Simulation summary

HSE06 on r²SCAN geometries run on InGaZnO₄ quenched into the amorphous state at 270 K ps⁻¹, O atom (bonded to 1 In, 1 Ga and 2 Zn; to 1 In, 1 Ga and 1 Zn without the defect; 3.72 Å from the defect) at interstitial H (charge +1; as a hydroxyl; nearest metals Ga at 2.4 Å, Zn at 2.4 Å, Zn at 2.6 Å, Zn at 2.9 Å and Zn at 3.2 Å) (remark: such values missed their lab check; a learned potential made the glass) finished: ¹⁷O quadrupolar coupling constant C_Q = -2.29 MHz